Calculated properties

* Y4Rh3Au in P4/mmm, Hf atom occupying an Y lattice site (13-fold site), 1 in 16: DFT-HSE06 (remark: doubtful: it includes the strain energy of another functional's geometry) ΔE_sub 0.4 eV
* Mg2TaPd9 in P4/mmm, Zn atom occupying a Mg lattice site, 1 in 8: DFT-PBEsol ΔE_sub 0.6 eV